| Formula | Space group | Functional | Lowest direct band-to-band transition energy minus band gap in DD-r2SCANH [eV] |
|---|---|---|---|
| trigonal KNa$_2$(IO$_3$)$_3$ | P3c1 | DD-r2SCANH with spin-orbit coupling | 0.00 |
| tetragonal LaTaF$_8$ | P-4 | DD-r2SCANH with spin-orbit coupling | 0.06 |
| monoclinic CsTaMoO$_6$ | Cc | DD-r2SCANH with spin-orbit coupling | 0.10 |
| kyawthuite (BiSbO$_4$) | - | DD-r2SCANH with spin-orbit coupling | 0.09 |
| La3Ga5SnO14 | P321 | DD-r2SCANH with spin-orbit coupling | 0.09 |
| potassium sodalite (K$_4$Al$_3$Si$_3$O$_{12}$Cl) | - | DD-r2SCANH | 0.00 |
| rhombohedral K$_3$SbS$_3$ | R3m | DD-r2SCANH with spin-orbit coupling | 0.21 |
| chalcopyrite CuGaSe$_2$ | - | DD-r2SCANH with spin-orbit coupling | 0.00 |